{"formula": "KMgBi", "sg": "P4/nmm", "xc": "r2SCAN+rVV10", "vibrational free energy (50 K) [meV/atom]": 22, "vibrational free energy (100 K) [meV/atom]": 15, "vibrational free energy (200 K) [meV/atom]": -11, "vibrational free energy (298 K) [meV/atom]": -50, "vibrational free energy (600 K) [meV/atom]": -210, "vibrational free energy (1000 K) [meV/atom]": -484}
{"formula": "La3BiS6", "sg": "R-3", "xc": "r2SCAN+rVV10 and r2SCAN", "electron Frohlich coupling": 2.25, "electron polaron binding [meV]": 82, "electron polaron mass [m_e]": 1.9, "hole Frohlich coupling": 2.18, "hole polaron binding [meV]": 79, "hole polaron mass [m_e]": 1.7}
{"formula": "BaLa2TiN4", "sg": "Cmcm", "case": "conduction-band electrons", "xc": "HSE06 with spin–orbit coupling", "Seebeck coefficient at 300 K (doping 1e+18 per cm³) [μV/K]": -492, "Seebeck coefficient at 300 K (doping 1e+19 per cm³) [μV/K]": -300, "Seebeck coefficient at 300 K (doping 1e+20 per cm³) [μV/K]": -133, "Seebeck coefficient at 300 K (doping 1e+21 per cm³) [μV/K]": -33}
{"formula": "MgVO2", "sg": "Fd-3m", "xc": "r2SCAN+U", "isochoric specific heat at 298 K [J/(g K)]": 0.707}